Q: What does r²SCAN+U give for Tl3Zn2VF9 [P-3m1]?
A: The calculated VBM–CBM gap is 1.66 eV.